Simulation summary

[DFT-PBEsol] zinc-blende BP, substitutional carbon on the boron site, neutral, 1 unpaired electron (remark: from a small supercell, whose images affect the defect strongly; sensitive to a small gap between the defect's levels): C–P bond-stretching force constant (4 nearest P neighbours) = 5.7 eV/Å²
[scalar-relativistic LDA] Ge + Tl system (two neutral atoms in free space), lowest electronic state found, spin-unrestricted (remark: unlike r2SCAN's): net number of unpaired electrons at 0.35 Å = 3, net number of unpaired electrons at 2 Å = 1
[DFT-r2SCAN] amorphous InGaO_x (In/Ga = 1/5), O atom (bonded to 3 Ga; 2.86 Å from the defect) at an O vacancy holding two H (charge +2; as one H on metal and a hydroxyl; the missing O was bonded to 3 Ga; nearest metals Ga at 2.0 Å, Ga at 2.2 Å, Ga at 2.6 Å, Ga at 3.2 Å and Ga at 3.4 Å) (remark: such values missed their lab check; a learned potential made the glass): oxygen-17 quadrupolar coupling C_Q = 4.19 MHz, electric field gradient asymmetry parameter = 0.78
[r2SCAN+rVV10] freestanding (-101)-oriented monoclinic ZrO₂ (P21/c) thin film with a thickness of 8 cation layers, at -3% biaxial strain, bare (remark: not checked against measurements): average bond length in cation layer 1 from the surface (averaged over both surfaces) = 2.083 Å, average bond length in cation layer 2 from the surface (averaged over both surfaces) = 2.132 Å, average bond length in cation layer 3 from the surface (averaged over both surfaces) = 2.132 Å, average bond length in cation layer 4 from the surface (averaged over both surfaces) = 2.129 Å
[transition-state theory on rev-vdW-DF2//r2SCAN+rVV10] amorphous Si3N4 with 4.3 NH2 and 4.3 NH per nm², reaction N-H* + Hf(NMe2)4 → N-Hf(NMe2)3* + HNMe2 (first ligand exchange), 1.16 nm² cell (remark: r2SCAN+rVV10 missed its lab check on barriers; a more strongly bound state lies off this path; its edge-sharing tetrahedra may be unusually reactive; one patch of a glass that a learned potential made): log10 of the surface reaction rate constant in s⁻¹, starting from the adsorbed state, at 100 °C = 9.2, log10 of the surface reaction rate constant in s⁻¹, starting from the adsorbed state, at 200 °C = 9.9, log10 of the surface reaction rate constant in s⁻¹, starting from the adsorbed state, at 300 °C = 10.3, log10 of the surface reaction rate constant in s⁻¹, starting from the adsorbed state, at 400 °C = 10.6
[ωB97M-V//ωB97X-D3(BJ)] breakup of the free negative ion C₂F₃Br⁻ into CFBrCF and F⁻ fragments, parent molecule: bromotrifluoroethylene (remark: not checked against measurements): reaction energy for dissociation at 0 K = 2.76 eV
[DFT-r2SCAN] O vacancy in W(110)/a-Al₂O₃/W(110) with Δn_O = +6.2 nm⁻², 3.6 Å from the electrode's outer plane at interface 2, in the amorphous Al2O3, at a site bonded to 3 Al, 8.8×10¹³ per cm² (remark: one site in one model; only metastable here; not checked against measurements): E_form (EF = electrode Fermi level, μ referenced to molecular O₂) = 6.91 eV, energy cost of moving oxygen from this site to an interstitial site deep in the electrode (negative when favourable) = 7.29 eV, ΔE_seg of O from this site to the nearer interface (negative = favourable) = 2.81 eV
[DFT-HSE06] β-Ga2O3 in C2/m, Mg on Ga's site, on the 4i site with 6 O neighbours at a mean 2.00 Å: distance between Mg and its nearest neighbor O in the +1 charge state = 1.96 Å, displacement of Mg from the lattice site in charge state +1 = 0.27 Å, distance between Mg and its nearest neighbor O in the 0 charge state = 1.98 Å, displacement of Mg from the lattice site in charge state 0 = 0.11 Å, distance between Mg and its nearest neighbor O in the -1 charge state = 2.00 Å, displacement of Mg from the lattice site in charge state -1 = 0.01 Å